* TaWIr10 (C2/m): DFT (r2SCAN) mass density 21.77 g/cm³, ⟨d_NN⟩ 2.698 angstrom, a-axis length 7.755 angstrom, lattice parameter b 7.774 angstrom, c 6.104 angstrom, β (conventional cell) 108.5 deg
* Hf2Nb2CN2 (Imm2): hybrid DFT (HSE06) formation energy per atom -1.14 eV atom⁻¹
* MgCd3ZnTe5 (R3m): DFT (r2SCAN) a-axis length 4.558 angstrom, c 56.01 angstrom, mass density 5.264 g/cm³, ⟨d_NN⟩ 2.770 angstrom
* TiClI3 (P6_3mc), P = 1.5 GPa: HSE06+D3 relative change in volume ΔV/V_0 -16.89 %